Computed values

According to TASK, a Si vacancy near the SiO2/Si0.75Ge0.25(110) interface (Si0.75Ge0.25 strained to Si) (0.8 Å from interface 1 on the Si0.75Ge0.25 side, at a site with 1 O and 3 Si nearest neighbours) (remark: one site in one model; one charge is only metastable; includes a wider rearrangement of the stack; the same calculation in HSE06 missed its lab check) has a (-1/-2) charge transition level above the VBM of Si0.75Ge0.25 of 1.11 eV. At the HISS level, the oxygen vacancy near the interface of a HfO2/SiO2 bilayer on (001)-oriented Si0.75Ge0.25 strained to the lattice parameter of Si (interface 1 (upper Si0.75Ge0.25(001) against SiO2) + 2.5 Å into a-SiO2, site with 2 bonded Si) (remark: one site in one model; one charge is only metastable; the same calculation in HSE06 missed its lab check) shows a (+2/+1) charge transition level above the VBM of Si0.75Ge0.25 of -0.11 eV, a (+2/0) charge transition level above the VBM of Si0.75Ge0.25 of -1.13 eV and a (+1/0) charge transition level above the VBM of Si0.75Ge0.25 of -2.15 eV.